DFT results

We ran HISS on the (010) surface of MgHg4Te5 in R3m (9.2 Å film) and found that its E_vac − E_CBM is 3.92 eV.

When neutral zinc on the tin site (site 2 of 4) in a sheet of ZnSn4MgO6 (supercell of 36 atoms) is calculated with vdW-DF2 (remark: doubtful), the E_vac − E_CBM is 3.22 eV.

When the MgSrBaAs2(010) surface in Cmc21, #36 (thickness t = 17.3 Å) is calculated with HSE06, the E_vac − E_CBM is 1.58 eV.

When the RuTlCs2F6(110) surface in Fm-3m, #225 (thickness t = 13.0 Å) is calculated with mBEEF, the E_vac − E_CBM is 3.72 eV.